## ZnCdIn4Se8 (C2)
r2SCAN results
distance from selenium to the closest atom in its first coordination shell: 2.489 Å
longest Se bond length in the first coordination shell: 2.653 Å

## Nb2TiVSe8 (C2/m)
PBEsol results
distance from selenium to the closest atom in its first coordination shell: 2.471 Å
longest Se bond length in the first coordination shell: 2.574 Å

## NbWS3Se (C2/m)
PBE+D3(BJ) results
distance from selenium to the closest atom in its first coordination shell: 2.545 Å
longest Se bond length in the first coordination shell: 2.573 Å

## WMoSe2Te2 (Pm)
rev-vdW-DF2 results
distance from selenium to the closest atom in its first coordination shell: 2.538 Å
longest Se bond length in the first coordination shell: 2.672 Å

## Cd2Hg2Se3Te (Pm)
PBEsol results
distance from selenium to the closest atom in its first coordination shell: 2.635 Å
longest Se bond length in the first coordination shell: 2.664 Å

## In4AlGaSe3S3 (Cm)
PBE+D3(BJ) results
distance from selenium to the closest atom in its first coordination shell: 2.647 Å
longest Se bond length in the first coordination shell: 2.685 Å

## LuNbSe6 (Pm)
PBE+D3(BJ) results
distance from selenium to the closest atom in its first coordination shell: 2.406 Å
longest Se bond length in the first coordination shell: 2.874 Å

## Cd3SSe2 (Cm)
r2SCAN results
distance from selenium to the closest atom in its first coordination shell: 2.637 Å
longest Se bond length in the first coordination shell: 2.672 Å

## Ge2SeTe (Cm)
r2SCAN results
distance from selenium to the closest atom in its first coordination shell: 2.608 Å
longest Se bond length in the first coordination shell: 3.245 Å

## Al6Se7 (P21/m)
PBE results
distance from selenium to the closest atom in its first coordination shell: 2.483 Å
longest Se bond length in the first coordination shell: 2.744 Å

## Ge4SSe2Te (Pm)
r2SCAN+rVV10 results
distance from selenium to the closest atom in its first coordination shell: 2.552 Å
longest Se bond length in the first coordination shell: 2.572 Å

## NiCuSe2S2 (P2/m)
PBEsol results
distance from selenium to the closest atom in its first coordination shell: 2.369 Å
longest Se bond length in the first coordination shell: 2.424 Å

## Nb2Re2Se7Te (Pm)
PBE+D3(BJ) results
distance from selenium to the closest atom in its first coordination shell: 2.472 Å
longest Se bond length in the first coordination shell: 2.615 Å

## KAg3Se2 (C2/m)
PBEsol results
distance from selenium to the closest atom in its first coordination shell: 2.581 Å
longest Se bond length in the first coordination shell: 2.726 Å

## Mo4SSe7 (Pm)
rev-vdW-DF2 results
distance from selenium to the closest atom in its first coordination shell: 2.534 Å
longest Se bond length in the first coordination shell: 2.548 Å

## In4Te2SeS (Cm)
PBE results
distance from selenium to the closest atom in its first coordination shell: 2.661 Å
longest Se bond length in the first coordination shell: 2.661 Å